Simulation summary

## orthorhombic In₂Al₂N₃As in Pmm2
LAK results
remark: doubtful: it includes the strain energy of another functional's geometry
ΔHf: -0.5 eV atom⁻¹

## trigonal ZrMoS₃Te in P3m1
vdW-DF2 results
ΔHf: -0.9 eV atom⁻¹

## orthorhombic LaYRhCu in Amm2
OFR2 results
remark: doubtful: it includes the strain energy of another functional's geometry
ΔHf: -0.5 eV atom⁻¹

## A15 Mo₃Pt
LDA results
remark: doubtful: it includes the strain energy of another functional's geometry
ΔHf: -0.1 eV atom⁻¹

## tetragonal Cd₂GeS₄ in I4̄2m
TM results
remark: doubtful: it includes the strain energy of another functional's geometry
ΔHf: -0.5 eV atom⁻¹

## tetragonal Ag₂Au in I4/mmm
r2SCAN results
ΔHf: -0.1 eV atom⁻¹

## hexagonal Au₅Se in P6̄2m
MS2 results
remark: doubtful: it includes the strain energy of another functional's geometry
ΔHf: 0.2 eV atom⁻¹

## monoclinic PbSnSSe in Cm
MACE-MPA-0 (machine-learned potential) results
ΔHf: -0.5 eV atom⁻¹

## Nb4Te5S3 in Cm
PET-MAD-S 1.6 (machine-learned potential) results
remark: doubtful: it includes the strain energy of another functional's geometry
ΔHf: -0.8 eV atom⁻¹

## orthorhombic GaAlTe₃ in Cmc2₁
rVV10 results
ΔHf: -0.3 eV atom⁻¹

## cubic SrPdF₆ in Fm3̄m
PBEsol results
ΔHf: -2.3 eV atom⁻¹

## monoclinic Mg₃ZnO₂S₂ in C2
r²SCAN-L results
remark: doubtful: it includes the strain energy of another functional's geometry
ΔHf: -1.9 eV atom⁻¹